First-principles data

Zn4SeTeS2 (Cm) by GGA-PBEsol → hole mass (harmonic mean over directions) 0.299 m_e, shear modulus (Hill average) 28.50 GPa, Young's modulus (Hill average) 74.65 GPa, highest zone-centre vibration of the computed cell 299.8 cm⁻¹, energy of mixing from Zn4SeTe3 and Zn4SeS3 in the Cm structure 34.80 meV/atom, Poisson's ratio (Hill average) 0.310
In2AlN2P (Imm2), (010) surface, 7.5 Å film by DFT-LDA (remark: doubtful: it includes the strain energy of another functional's geometry) → surface energy 0.64 J/m²
Hf₂ZrS₄Te₂ (P-3m1, #164), neutral Te antisite on the S site (TeS) (next to 3 Hf), supercell of 36 atoms by rVV10 → density of states within about 0.4 eV of the Fermi level 0.269 states/eV per atom
CaNi₂Ga(10-10) slab (P6₃/mmc, #194), film 7.1 angstroms in thickness by r2SCAN meta-GGA → mean distance to the nearest neighbour 2.449 Å, distance between the film's outermost nuclei 5.681 Å, shortest distance between two atoms 2.325 Å
LaTiIr2Ga (I-4m2) by r2SCAN meta-GGA → lattice constant a 4.087 Å, lattice constant c 11.57 Å, density 11.01 g/cm³, mean distance to the nearest neighbour 2.693 Å, shortest distance between two atoms 2.571 Å
NbPt7 (Fmmm) by GGA-PBEsol → density of states within about 0.4 eV of the Fermi level 0.901 states/eV per atom
Cd3ZnSe3Te (Cm), (010) surface, 10.7 Å film by GGA-PBEsol → ionization energy 5.59 eV
BaSr2Pd (Cmcm), Ca substituting for Sr, 1 in 12 by GGA-PBEsol → substitution energy -0.03 eV
CaPt2AlGe (P4/nmm), (100) surface, 4.1 Å film by HSE06 hybrid DFT → theoretical band gap 0.00 eV
ordered Ta₀.₅Nb₀.₅C (R3m, #160) by HSE06 hybrid DFT → density of states within about 0.4 eV of the Fermi level 0.273 states/eV per atom
BaIn₃Bi₂ (C2/m, #12) by r2SCAN meta-GGA → volume 33.4 Å³ per atom
KNaSmNbO₅(100) slab (P4/nmm, #129), film 5.6 angstroms in thickness by HSE06 hybrid DFT → magnetic moment 0.56 μB per atom
Ca₂VN₃ (Cmc2₁, #36) by r2SCAN meta-GGA → lattice constant a 11.00 Å, lattice constant b 6.392 Å, lattice constant c 5.132 Å
Cu₂ZnSnSe₄ (I-42m, #121), Ca at the Sn position (CaSn), 1 out of 4 by r2SCAN meta-GGA → theoretical widest gap near the Fermi level 0.306 eV, theoretical gap between filled and empty levels 0.000 eV; vs observed: undoped Cu2ZnSnSe4 (kesterite, I-4): band gap = 1.05 eV (300 K, direct)
ThSe (Pm-3m, #221) by HSEsol → theoretical band gap 0.00 eV; vs observed: ThSe (Fm-3m): band gap = 0 eV (a metal, no gap)
ordered PbSe₀.₅Te₀.₅ (C2/m, #12), neutral Se monovacancy (VSe) (site 1 of 2), supercell of 36 atoms by r2SCAN meta-GGA → mean outward shift of the defect site's first shell of neighbours -0.018 Å, largest shift of a host atom 0.306 Å
MgMoRh₂ (P4/mmm, #123), neutral Mg antisite on the Mo site (MgMo), supercell of 32 atoms by HSE06 hybrid DFT → density of states within about 0.4 eV of the Fermi level 0.465 states/eV per atom
In₂Al₂N₃As (Pm, #6), neutral Al antisite on the In site (AlIn) (site 2 of 4), 32 atoms per supercell, pure elements as reference by r2SCAN+D3(BJ)-ATM → formation energy -1.99 eV
MgCd₂Se₃ (C2, #5) by HSE06 hybrid DFT → theoretical band gap 1.45 eV
Zn4In4PO9 (Cm), close pair by r2SCAN+D3(BJ)-ATM (remark: doubtful) → interaction energy of the pair (negative for attraction) -1.163 eV
Sr₂CaPbSe₄ (P2/m, #10), neutral Pb antisite on the Ca site (PbCa), 32 atoms per supercell, pure elements as reference by SCAN+rVV10 (remark: doubtful: it includes the strain energy of another functional's geometry) → formation energy 3.47 eV
RuPtNi₃Al₅ (P4mm, #99), Fe at the Al position (FeAl) (site 2 of 5), 1 out of 20 by GGA-PBEsol → density of states within about 0.4 eV of the Fermi level 0.475 states/eV per atom, spin polarisation near the Fermi level -11.36 %, net spin moment of the cell 3.17 μB, largest spin moment on one atom 2.693 μB
MgHg₂Se₃(100) slab (Imm2, #44), film 6.5 angstroms in thickness by DFT-LDA → theoretical band gap 1.19 eV
CdMg₂ZnTe₄ (Pmm2, #25) by HSE06 hybrid DFT → volume 32.8 Å³ per atom
γ-TiAl (P4/mmm) by WC → density of states within about 0.4 eV of the Fermi level 0.890 states/eV per atom
TiWCo₃Al₃ (P-4m2, #115), Mn at the W position (MnW), 1 out of 4 by r2SCAN meta-GGA → density of states within about 0.4 eV of the Fermi level 0.595 states/eV per atom, spin polarisation near the Fermi level -22.45 %, net spin moment of the cell 25.66 μB, largest spin moment on one atom 3.513 μB
Zr₂Ni₂In(110) slab (Cmmm, #65), film 15.0 angstroms in thickness by SevenNet-l3i5 (machine-learned potential) → surface energy 1.44 J/m²
Hf2PSe2 (R-3m), Nb substituting for Hf, 1 in 14 by rVV10 → substitution energy 1.11 eV
HoSb (Fm-3m), (110) surface, 4.3 Å film by PET-OMat-S (machine-learned potential) → surface energy 0.87 J/m²
Cs₂NpBr₆ (Fm-3m, #225), K at the Cs position (KCs), 1 out of 8 by AM05+U+SOC (remark: doubtful: the moment doesn't fit the electron count, so bands are partly filled on this k-mesh) → net spin moment of the cell 10.32 μB, largest spin moment on one atom 2.841 μB, largest orbital moment on one atom, in size 3.938 μB
Hf2Ti2Al3 (Cmmm), neutral Al-on-Hf antisite, 28-atom cell by mBEEF → density of states within about 0.4 eV of the Fermi level 0.619 states/eV per atom
Mn₂Ge (P6₃/mmc, #194) by r2SCAN meta-GGA → density of states within about 0.4 eV of the Fermi level 0.535 states/eV per atom, spin polarisation near the Fermi level -22.65 %, largest spin moment on one atom 3.453 μB